SevenNet-0 (machine-learned potential) gives GaPO2S2 (P1) a lowest ω_opt(Γ) (< 0 if imaginary) of 93.45 cm⁻¹.

r²SCAN predicts that Zn2CdS3 (Imm2, No. 44) has a lowest ω_opt(Γ) (< 0 if imaginary) of 63.74 cm⁻¹, a Tr(κL)/3 at 300 K of 13.33 W/(m·K) and an orientation-averaged phonon thermal conductivity at 300 K for isotopically pure material of 14.04 W/(m·K).

r²SCAN gives K3RbBeAs2 (R3m) (on the lattice of K3RbBeP2) a lowest ω_opt(Γ) (< 0 if imaginary) of 38.38 cm⁻¹, an ε∞ (isotropic average) of 4.223 and a long-wavelength index of refraction (isotropic average) of 2.055.

r²SCAN predicts that Pt2Nb (I4/mmm, No. 139) has a lowest ω_opt(Γ) (< 0 if imaginary) of 107.5 cm⁻¹.

GAM gives BiAgSrBa (F-43m, No. 216) (at 2 GPa) a lowest ω_opt(Γ) (< 0 if imaginary) of 66.53 cm⁻¹.

PBEsol predicts that ZrGeO4 (Cmmm, No. 65) (+1.5% biaxial strain in the (001) plane) has a lowest ω_opt(Γ) (< 0 if imaginary) of 140.4 cm⁻¹, a Tr(κL)/3 at 300 K of 14.50 W/(m·K) and an orientation-averaged phonon thermal conductivity at 300 K for isotopically pure material of 14.69 W/(m·K).

PBEsol gives Na4H2ClBr (P2/m) (at 6 GPa) a lowest ω_opt(Γ) (< 0 if imaginary) of 67.88 cm⁻¹.

PBEsol gives SnThLi2Se4 (P2/m, No. 10) (-2% biaxial strain in the (001) plane) a lowest ω_opt(Γ) (< 0 if imaginary) of 36.42 cm⁻¹.

PET-OMat-S (machine-learned potential) predicts that Zn3Cd4Se7 (R3m, No. 160) has a lowest ω_opt(Γ) (< 0 if imaginary) of 21.94 cm⁻¹, a Tr(κL)/3 at 300 K of 4.066 W/(m·K), a κ_lat ⊥ c at 300 K of 4.064 W/(m·K), a phonon thermal conductivity along the c-axis at 300 K of 4.071 W/(m·K) and an orientation-averaged phonon thermal conductivity at 300 K for isotopically pure material of 4.141 W/(m·K).

PBEsol gives K2SeS (P6_3mc, No. 186) (+4.5% biaxial strain in the (0001) plane, other dimensions held) a lowest ω_opt(Γ) (< 0 if imaginary) of 34.79 cm⁻¹.

PBEsol predicts that HgNa2SiS4 (I-42m, No. 121) (-4.5% uniaxial strain along [110], other dimensions held) has a lowest ω_opt(Γ) (< 0 if imaginary) of 32.84 cm⁻¹.

PBEsol gives NiAuO2 (P6_3/mmc, No. 194) a lowest ω_opt(Γ) (< 0 if imaginary) of 58.05 cm⁻¹.